{"formula": "Y3Bi5O4", "sg": "C2", "xc": "GGA-PBEsol", "mean atomic volume [Å3/atom]": 23.3}
{"formula": "ordered Pt2Ge0.5Si0.5", "sg": "P4/mmm", "xc": "PET-OMat-S (machine-learned potential)", "shear modulus (VRH average) [GPa]": 56.26, "Young's modulus E in the Hill approximation [GPa]": 153.0, "elastic tensor component C11 [GPa]": 253.9, "elastic tensor component C12 [GPa]": 193.1, "elastic tensor component C13 [GPa]": 136.9, "elastic tensor component C33 [GPa]": 219.3}
{"formula": "NiAlSb", "sg": "F-43m", "xc": "SevenNet-l3i5 (machine-learned potential)", "remark": "without LO-TO splitting", "highest phonon wavenumber at q = 0 (without LO–TO splitting) [cm⁻¹]": 231}
{"formula": "Ti2CN", "sg": "Cmc21", "xc": "DFT-LDA", "computed VBM–CBM gap [eV]": 0.00}
{"formula": "In2AlP2As", "sg": "P3m1", "xc": "N12", "remark": "doubtful", "ε∞ (isotropic average)": 9.773, "n∞ (orientational average)": 3.126}
{"formula": "ZrAg5", "sg": "P4/mmm", "xc": "SCAN+rVV10", "mean atomic volume [Å3/atom]": 17.6}
{"formula": "Cs4Zn4AsP3", "sg": "Imm2", "xc": "HSE", "As–neighbour distance averaged over the 3 closest atoms [angstrom]": 2.448}
{"formula": "CuAgB2S2Se2", "sg": "C2", "xc": "GGA-PBEsol", "remark": "doubtful: two programs disagree under PBEsol", "electron effective mass [m₀]": 0.39}